Within ωB97M-V//ωB97X-D3(BJ), the gas-phase reaction Si(CH3)2(N(CH3)2)2 + Si(NH2)4 → Si(CH3)2(NH2)(N(CH3)2) + Si(NH2)3(N(CH3)2) (second reactant: a molecular model of an amino group; surface modeled: silicon nitride) (remark: not checked against measurements) is found to have a reaction enthalpy at 298 K of 5.7 kJ/mol, a Gibbs energy of reaction at 100 °C and 1 bar of -2.4 kJ/mol, a Gibbs energy of reaction at 200 °C and 1 bar of -4.8 kJ/mol, a Gibbs energy of reaction at 300 °C and 1 bar of -7.3 kJ/mol and a Gibbs energy of reaction at 400 °C and 1 bar of -9.8 kJ/mol.
Within LAK + defect scattering theory, Au on Al's site in Al in Fm-3m is found to have a residual resistivity in the dilute limit of 1.87 μΩ cm per at.%.
An O atom (of a hydroxyl; neighbours Ga at 1.87 Å (which has 3 O), In at 2.18 Å (5 O); H at 0.984 Å; 0.98 Å from the defect) at an O vacancy holding two H (charge +2; as one H on metal and a hydroxyl; the missing O was bonded to 3 In and 1 Ga; nearest metals Ga at 1.9 Å, In at 2.3 Å, In at 2.4 Å, In at 2.6 Å and In at 3.5 Å) in low-density a-InGaZnO4 (ρ = 5.53 g/cm³) was studied in r2SCAN (remark: not checked against measurements; a learned potential made the glass; includes a lasting rearrangement of the glass; without the cell's charged background, about 0.2 eV higher per unit of positive charge; with the core hole its sign may differ), where its initial-state O 1s binding-energy shift (relative to its element's mean in the defect-free film) equals 0.74 eV and its initial-state O 1s binding-energy shift (relative to the same atom without the defect) equals 1.27 eV.
the (1 0 1) TiSi2 surface in Fddd (axes: 4.8 × 8.3 × 8.5 Å) was studied in rev-vdW-DF2 (remark: not checked against measurements), where its surface energy equals 2.04 J/m2.
Within scalar-relativistic ωB97M-V, a pair of neutral N and Ne atoms in vacuum (lowest electronic state found, spin-unrestricted) (remark: unlike r2SCAN's) is found to have a net number of unpaired spins (1.5 Å apart) of 1.
Within r2SCAN + transition-state theory, interstitial H in amorphous In-Ga-Zn oxide (In:Ga:Zn = 1:3:6) (154-atom sample no. 2) (remark: a learned potential made the glass; the activation energy is too high, to judge by measurements) is found to have a log10 of the defect's diffusivity in cm²/s (charge +1, at 100 °C) of -17.6, a log10 of the defect's diffusivity in cm²/s (charge +1, at 200 °C) of -14.0, a log10 of the defect's diffusivity in cm²/s (charge +1, at 300 °C) of -11.7 and a log10 of the defect's diffusivity in cm²/s (charge +1, at 400 °C) of -10.1.
H2O adsorbed on a full inhibitor layer of acetylacetone (enol) (bound by Hacac + OH* → C5H7O2* + H2O; 3.1 per nm²) on amorphous Ta2O5 with 4.7 OH/nm² (1.27 nm² cell) was studied in transition-state theory on rev-vdW-DF2//r2SCAN+rVV10 (remark: r2SCAN+rVV10 missed its lab check on layers' densities and losses; one patch of a glass that a learned potential made; the slab has a lower form), where its Arrhenius activation energy of molecular desorption (250 °C) equals 0.38 eV, its log10 of the rate constant of molecular desorption in s⁻¹ (150 °C) equals 10.8, its log10 of the rate constant of molecular desorption in s⁻¹ (250 °C) equals 11.7, its log10 of the rate constant of molecular desorption in s⁻¹ (350 °C) equals 12.3 and its log10 of the rate constant of molecular desorption in s⁻¹ (450 °C) equals 12.7.
[Ru(CH2N4)(OH)(H2O)4]²⁺ in aqueous solution (octahedral, doublet, ligand bound by 1 ring N, protonated at ring N; ligand, in any protonation state: tetrazolate) was studied in B3LYP-D4/C-PCM with 12 explicit outer waters, where its mean bond length from Ru to the ligand's ring N equals 2.027 Å, its mean bond length from Ru to hydroxide equals 1.960 Å, its mean bond length from Ru to water equals 2.077 Å, its number of hydrogen bonds donated to the outer waters equals 8 and its number of hydrogen bonds accepted from the outer waters equals 3.
Within r2SCAN+rVV10, hexafluoroacetylacetone (enol) adsorbed on bare rutile SnO2(110) (coverage 0.78 per nm², intact) (remark: at best metastable, as a reacted form is lower in r2SCAN+rVV10) is found to have a net Bader charge on the adsorbate of -0.19 e and a vacuum level shift on adsorption of -0.11 eV.
An O atom (bonded to 2 Al at 1.82 to 2.02 Å and 1 Ti at 1.86 Å; bonded to the added Al; 2.0 Å into the amorphous Al2O3 from the electrode's outer plane) at Al on Ti's site (2.0 Å into the amorphous Al2O3 from the electrode's outer plane) in a stack of amorphous Al2O3 sandwiched between TiN(001) electrodes with 5.2 additional O atoms/nm² was studied in PBEsol ΔSCF on r2SCAN geometries (remark: atoms' shifts narrowly missed their lab check; one small model of the interface; the stack has a lower, rebuilt form; includes a wider rearrangement of the stack; atoms move off their sites), where its core-level O 1s binding-energy shift (relative to the same atom without the defect) equals 0.88 eV, its initial-state part of the O 1s shift (relative to the same atom without the defect) equals 0.26 eV and its final-state (screening) part of the O 1s shift (relative to the same atom without the defect) equals 0.62 eV.
Within transition-state theory on optB88-vdW//r2SCAN+rVV10, W(CO)6 adsorbed on amorphous SiO2 with 4.1 OH/nm² (1.45 nm² cell, gas at 10 Pa) (remark: not checked against measurements; one patch of a glass that a learned potential made; the slab has a lower form) is found to have a log10 of the equilibrium fractional coverage by the intact molecule, ignoring reactions (250 °C) of -5.4.
ZrIn2 in I41/amd (r2SCAN structure) was studied in r2SCAN + Boltzmann transport with a constant mean free path (remark: this method missed its lab check), where its apparent carrier density from the size of the mean Hall coefficient at 295 K equals 2.43 ×10²² cm⁻³ and its Hall mobility at 295 K per nm of mean free path equals 1.06 cm²/(V s).
substitutional Cu on the W site in amorphous W64B20N16 (mean over sites) was studied in r2SCAN (remark: a learned potential made the glass), where its Bader charge of Cu equals 0.00 e, its Bader volume of Cu equals 11.2 Å³, its magnetic moment of Cu equals 0.0 μB and its distance from Cu to its nearest atom equals 2.21 Å.
the gas-phase reaction GeCl4(SMe2) → GeCl4 + Me2S was studied in PBE0-D3(BJ) (remark: a ligand is only loosely held), where its Ge-S distance to the leaving ligand in the reactant equals 3.645 Å, its total Wiberg-Mayer bond order to the leaving ligand equals 0.03, its Bader charge on the leaving ligand in the reactant equals 0.02 e and its electronic dissociation energy to unrelaxed fragments equals 22 kJ/mol.
Within HSE06, the polar Pca2₁ phase of Hf0.5Zr0.5O2 with 12.5 cat.% Y and 12.5 cat.% Ta (stress-free, one quasi-random Hf12Zr12Y4Ta4O64 cell) is found to have a mean static permittivity (at fixed strain) of 24.2, a static permittivity along the long axis a (at fixed strain) of 20.6, a static permittivity along b (at fixed strain) of 26.5 and a static permittivity along the polar axis c (at fixed strain) of 25.6.
An In atom (bonded to 5 O; 3.69 Å from the defect) at an O vacancy (charge 0; the missing O was bonded to 1 In and 3 Zn; nearest metals Zn at 1.7 Å, In at 1.9 Å, Zn at 2.1 Å, Zn at 2.4 Å and Zn at 3.2 Å) in indium zinc oxide (amorphous, 1 In per 3 Zn) was studied in HSE06 on r2SCAN geometries (remark: such values missed their lab check, which had only other elements; a learned potential made the glass; it may ionize in a larger cell), where its quadrupole coupling C_Q of ¹¹⁵In equals 183 MHz.